Crystal, Space group, Functional, Remark, Result
Y2AgC, R-3m, r²SCAN, -, single-crystal elastic constant C11 144 GPa; single-crystal elastic constant C12 44.2 GPa; single-crystal elastic constant C13 51.4 GPa; single-crystal elastic constant C33 97.2 GPa; single-crystal elastic constant C44 34.3 GPa; single-crystal elastic constant C14 11.8 GPa
monoclinic In2Sr3Ba2, "C2/m, no. 12", r²SCAN, -, single-crystal elastic constant C11 14.9 GPa; single-crystal elastic constant C12 17.3 GPa; single-crystal elastic constant C13 11.5 GPa; single-crystal elastic constant C22 34.7 GPa; single-crystal elastic constant C23 12.4 GPa; single-crystal elastic constant C33 32.1 GPa
monoclinic HfSc2Te4, "C2/m, no. 12", r2SCAN+rVV10, -, single-crystal elastic constant C44 28.3 GPa; single-crystal elastic constant C55 24.1 GPa; single-crystal elastic constant C66 50.4 GPa; single-crystal elastic constant C15 -3.6 GPa; single-crystal elastic constant C25 3.3 GPa; single-crystal elastic constant C35 8.6 GPa
tetragonal Ga4CrV4, "I4/mmm, no. 139", r²SCAN, -, single-crystal elastic constant C11 199 GPa; single-crystal elastic constant C12 83.1 GPa; single-crystal elastic constant C13 115 GPa; single-crystal elastic constant C33 185 GPa; single-crystal elastic constant C44 91.6 GPa; single-crystal elastic constant C66 99.8 GPa
monoclinic C10H8N2O8, "P21/c, no. 14", r2SCAN+rVV10, -, single-crystal elastic constant C44 4.7 GPa; single-crystal elastic constant C55 11.5 GPa; single-crystal elastic constant C66 26.1 GPa; single-crystal elastic constant C15 -12.8 GPa; single-crystal elastic constant C25 -7.6 GPa; single-crystal elastic constant C35 -0.1 GPa
tetragonal ZnTa4Si, "I422, no. 97", r²SCAN, -, single-crystal elastic constant C11 360 GPa; single-crystal elastic constant C12 152 GPa; single-crystal elastic constant C13 134 GPa; single-crystal elastic constant C33 376 GPa; single-crystal elastic constant C44 168 GPa; single-crystal elastic constant C66 144 GPa
monoclinic AlY4Si4, "C2/m, no. 12", r²SCAN, -, single-crystal elastic constant C46 6.9 GPa
Ba2RhIn, Amm2, r²SCAN, elastically unstable, single-crystal elastic constant C44 11.5 GPa; single-crystal elastic constant C55 -12.1 GPa; single-crystal elastic constant C66 17.0 GPa
triclinic C20H20Cl2CoN4O10, "P-1, no. 2", r2SCAN+rVV10, -, single-crystal elastic constant C24 -3.0 GPa; single-crystal elastic constant C25 5.0 GPa; single-crystal elastic constant C26 3.5 GPa; single-crystal elastic constant C34 9.7 GPa; single-crystal elastic constant C35 18.9 GPa; single-crystal elastic constant C36 8.9 GPa
monoclinic MoCaO3, "C2/c, no. 15", r2SCAN+U, -, single-crystal elastic constant C44 79.2 GPa; single-crystal elastic constant C55 103 GPa; single-crystal elastic constant C66 74.1 GPa; single-crystal elastic constant C15 -8.5 GPa; single-crystal elastic constant C25 38.9 GPa; single-crystal elastic constant C35 13.6 GPa
monoclinic Ga2TeSeS, "Cc, no. 9", r2SCAN+rVV10, -, single-crystal elastic constant C11 58.8 GPa; single-crystal elastic constant C12 15.8 GPa; single-crystal elastic constant C13 17.6 GPa; single-crystal elastic constant C22 35.9 GPa; single-crystal elastic constant C23 30.3 GPa; single-crystal elastic constant C33 89.4 GPa
monoclinic Sm2SCl4, "C2/c, no. 15", r²SCAN, -, single-crystal elastic constant C11 71.1 GPa; single-crystal elastic constant C12 35.4 GPa; single-crystal elastic constant C13 42.8 GPa; single-crystal elastic constant C22 75.2 GPa; single-crystal elastic constant C23 46.0 GPa; single-crystal elastic constant C33 92.8 GPa